- Sr$_{6}$Ta$_{2}$O$_{11}$ (space group P1, triclinic): HSE electronic dielectric constant 3.46, index of refraction 1.86, optical anisotropy Δn 0.021, reflectivity below the band gap 0.091, electronic polarizability 31.6 Å³ per formula unit
- Sr$_{3}$LaZnRuO$_{8}$ (space group Amm2, orthorhombic): r²SCAN (remark: has imaginary modes) wavenumber of the most imaginary phonon mode -111 cm-1, maximum phonon wavenumber 773 cm-1
- Rb$_{2}$LaNb$_{2}$O$_{7}$Cl (space group P4/mmm, tetragonal), electron transport: r²SCAN + spin-orbit coupling thermopower at 900 K for a doping level of 1e+18 cm⁻³ -608 μV/K, thermopower at 900 K for a doping level of 1e+19 cm⁻³ -410 μV/K, thermopower at 900 K for a doping level of 1e+20 cm⁻³ -214 μV/K, thermopower at 900 K for a doping level of 1e+21 cm⁻³ -48 μV/K
- In$_{3}$AsTeSe$_{2}$ (space group Cm, monoclinic): r²SCAN + spin-orbit coupling (remark: The undoped crystal's own electrons and holes change the coefficient by 10 μV/K or more up to 10¹⁹ per cm³ at 900 K, and the second set's often at heavier doping and lower temperature too. Those values hang on the gap, and on giving electrons and holes the same relaxation time. r2SCAN usually makes a gap too narrow. HSE06 gives these bands a gap of 1.10 eV) Seebeck coefficient α at 600 K without doping -416 μV/K, Seebeck coefficient α at 900 K without doping -289 μV/K